CdCr2O14P4 [P-1] was studied in r2SCAN+U, where its electron density-of-states effective mass equals 1.6 m₀, its effective density of states in the conduction band at 300 K equals 5.1e+19 per cm³, its energy distance to the next-lowest conduction band with the same spin orientation equals 0.19 eV, its exchange splitting between the conduction band minima of the two spin channels equals 0.09 eV, its hole effective mass mp* equals 4.6 m₀ and its valence band DOS mass equals 2.8 m₀.
Within r2SCAN+U+rVV10, BeCrF6Sn [P1] is found to have an electron density-of-states effective mass of 1.3 m₀, an effective density of states in the conduction band at 300 K of 3.6e+19 per cm³, an energy distance to the next-lowest conduction band with the same spin orientation of 0.70 eV, an exchange splitting between the conduction band minima of the two spin channels of 0.39 eV, a hole effective mass mp* of 30 m₀ and a valence band DOS mass of 13 m₀.
Within r2SCAN+rVV10, Ca2Cl8PbSn [P2/m] is found to have an electron density-of-states effective mass of 1.3 m₀, an effective density of states in the conduction band at 300 K of 3.6e+19 per cm³, an energy offset of the second conduction band from the first of 0.43 eV, a hole effective mass mp* of 1.8 m₀, a valence band DOS mass of 2.7 m₀ and a Nv at 300 K of 1.1e+20 per cm³.
moganite (SiO2) [C2/c] was studied in DFT (r2SCAN), where its electron density-of-states effective mass equals 0.50 m₀, its effective density of states in the conduction band at 300 K equals 8.9e+18 per cm³, its energy offset of the second conduction band from the first equals 2.88 eV, its hole effective mass mp* equals 5.6 m₀, its valence band DOS mass equals 8.4 m₀ and its Nv at 300 K equals 6.1e+20 per cm³.
Au2CsP2Rb3 [Pm] was studied in r2SCAN+rVV10, where its electron density-of-states effective mass equals 0.42 m₀, its effective density of states in the conduction band at 300 K equals 6.7e+18 per cm³, its energy offset of the second conduction band from the first equals 0.71 eV, its hole effective mass mp* equals 1.8 m₀, its valence band DOS mass equals 1.7 m₀ and its Nv at 300 K equals 5.4e+19 per cm³.
Within DFT (r2SCAN), InMg2O6Pa [R3] is found to have an electron density-of-states effective mass of 24 m₀, an effective density of states in the conduction band at 300 K of 2.9e+21 per cm³, an energy offset of the second conduction band from the first of 0.33 eV, a hole effective mass mp* of 1.9 m₀, a valence band DOS mass of 4.8 m₀ and a Nv at 300 K of 2.6e+20 per cm³.
Mg2NCl [R-3m] was studied in DFT (r2SCAN), where its electron density-of-states effective mass equals 0.27 m₀, its effective density of states in the conduction band at 300 K equals 3.6e+18 per cm³, its energy offset of the second conduction band from the first equals 2.92 eV, its hole effective mass mp* equals 1.8 m₀, its valence band DOS mass equals 5.0 m₀ and its Nv at 300 K equals 2.8e+20 per cm³.
Within r2SCAN+U, Ni2O5S [I41/amd] is found to have an electron density-of-states effective mass of 21 m₀, an effective density of states in the conduction band at 300 K of 2.4e+21 per cm³, an energy distance to the next-lowest conduction band with the same spin orientation of 0.00 eV, a hole effective mass mp* of 5.2 m₀, a valence band DOS mass of 6.1 m₀ and a Nv at 300 K of 3.7e+20 per cm³.